Calculated properties

* AlTe (space group R3m): r²SCAN+D4 phonon thermal conductivity κ_ph in the direction where it is highest, from the Boltzmann equation with r2SCAN at 300 K 25.10 W/(m K)
* 27R-SiC: r²SCAN phonon thermal conductivity κ_ph in the direction where it is highest, from the Boltzmann equation with r2SCAN at 300 K 398.34 W/(m K)
* Ra5Ta4O15 (space group P-3m1): r²SCAN phonon thermal conductivity κ_ph in the direction where it is highest, from the Boltzmann equation with r2SCAN at 300 K 3.09 W/(m K)
* CaFe2O4-type SrY2O4: r²SCAN phonon thermal conductivity κ_ph in the direction where it is highest, from the Boltzmann equation with r2SCAN at 300 K 7.17 W/(m K)
* Al2Sn4O10(O2) (space group P-1): r²SCAN+rVV10 phonon thermal conductivity κ_ph in the direction where it is highest, from the Boltzmann equation with r2SCAN at 300 K 4.25 W/(m K)
* Al2GeS (space group I-42d): r²SCAN+rVV10 phonon thermal conductivity κ_ph in the direction where it is highest, from the Boltzmann equation with r2SCAN at 300 K 17.98 W/(m K)
* HgBe3Te4 (space group P-43m): r²SCAN phonon thermal conductivity κ_ph in the direction where it is highest, from the Boltzmann equation with r2SCAN at 300 K 6.60 W/(m K), relative increase in r²SCAN κ_lat at T = 300 K on removing phonon-isotope scattering 4.0 %
* MgSiAsP (space group I2_12_12_1): r²SCAN phonon thermal conductivity κ_ph in the direction where it is highest, from the Boltzmann equation with r2SCAN at 300 K 19.06 W/(m K)
* MgCdSn2As4 (space group I-4): r²SCAN phonon thermal conductivity κ_ph in the direction where it is highest, from the Boltzmann equation with r2SCAN at 300 K 8.49 W/(m K)
* Cu2Al2Te3S (space group C2): r²SCAN phonon thermal conductivity κ_ph in the direction where it is highest, from the Boltzmann equation with r2SCAN at 300 K 7.65 W/(m K)
* Ga4SnSb2Te (space group I-42m): r²SCAN phonon thermal conductivity κ_ph in the direction where it is highest, from the Boltzmann equation with r2SCAN at 300 K 14.06 W/(m K)
* Mg30CdZnO32 (space group P4/mmm): r²SCAN phonon thermal conductivity κ_ph in the direction where it is highest, from the Boltzmann equation with r2SCAN at 300 K 21.61 W/(m K), relative increase in r²SCAN κ_lat at T = 300 K on removing phonon-isotope scattering 4.3 %
* AlSb (space group F-43m): r²SCAN phonon thermal conductivity κ_ph in the direction where it is highest, from the Boltzmann equation with r2SCAN at 300 K 61.27 W/(m K), relative increase in r²SCAN κ_lat at T = 300 K on removing phonon-isotope scattering 5.76 %
* brownmillerite-type Sr2In2O5: r²SCAN phonon thermal conductivity κ_ph in the direction where it is highest, from the Boltzmann equation with r2SCAN at 300 K 2.61 W/(m K)
* ZnAl2Te4 (space group I-4): r²SCAN+rVV10 phonon thermal conductivity κ_ph in the direction where it is highest, from the Boltzmann equation with r2SCAN at 300 K 6.53 W/(m K)
* Li2CuSb (space group F-43m): r²SCAN phonon thermal conductivity κ_ph in the direction where it is highest, from the Boltzmann equation with r2SCAN at 300 K 3.88 W/(m K)
* MgCd2ZnTe4 (space group I-4): r²SCAN phonon thermal conductivity κ_ph in the direction where it is highest, from the Boltzmann equation with r2SCAN at 300 K 5.13 W/(m K), relative increase in r²SCAN κ_lat at T = 300 K on removing phonon-isotope scattering 1.6 %
* CdSnP2 chalcopyrite: r²SCAN phonon thermal conductivity κ_ph in the direction where it is highest, from the Boltzmann equation with r2SCAN at 300 K 17.67 W/(m K)
* Ba2RuO5 (space group I4mm): r²SCAN phonon thermal conductivity κ_ph in the direction where it is highest, from the Boltzmann equation with r2SCAN at 300 K 2.17 W/(m K)
* GeSi2O6 (space group C2/c): r²SCAN phonon thermal conductivity κ_ph in the direction where it is highest, from the Boltzmann equation with r2SCAN at 300 K 4.76 W/(m K)
* ZrGeTe4 (space group Cmc2_1): r²SCAN+rVV10 phonon thermal conductivity κ_ph in the direction where it is highest, from the Boltzmann equation with r2SCAN at 300 K 7.44 W/(m K)
* Li4Ta3NbO12 (space group R3): r²SCAN phonon thermal conductivity κ_ph in the direction where it is highest, from the Boltzmann equation with r2SCAN at 300 K 5.19 W/(m K)
* Al2CS (space group I-42d): r²SCAN phonon thermal conductivity κ_ph in the direction where it is highest, from the Boltzmann equation with r2SCAN at 300 K 69.46 W/(m K)
* Zn2SiSe4 (space group I-42m), temperature: 300, grain: 20: r²SCAN+rVV10 phonon thermal conductivity κ_ph in the direction where it is highest, from the Boltzmann equation with r2SCAN at 300 K 10.01 W/(m K), lattice contribution to the thermal conductivity at 300 K (directional average, single isotope per element, r2SCAN + BTE) 7.93 W/(m K), four-phonon contribution to the total scattering rate of heat-carrying phonons at 300 K (BTE, r2SCAN) 9.0 %, Λ at κ_cum/κ_L = 0.5 (r2SCAN phonon BTE, 300 K) 90.0 nm, phononic thermal conductivity κ_ph parallel to the crystallographic a axis at 300 K from the BTE at the r2SCAN level 6.53 W/(m K), b-axis lattice thermal conductivity at 300 K from the Boltzmann transport equation with r2SCAN 6.53 W/(m K)